Calculations on the reaction Ge-O + NH3 → Ge-NH2 + H-O of one molecule with one Ge-O bond in amorphous GeO2 (at one 1.76 Å bond picked as typical, with the attacked Ge bonded to O at 1.76, O at 1.76, O at 1.76 and O at 1.77 Å, and the leaving O to 2 Ge at an angle of 126° to the bond, in the product) with r2SCAN+rVV10 (remark: a learned potential made the glass; other bonds change too) yield a Bader charge of the attacked Ge of 2.40 e, a Bader charge of the leaving O of -1.27 e, a Bader charge of the molecule's N of -1.38 e and a Bader charge of the transferred H of 0.64 e.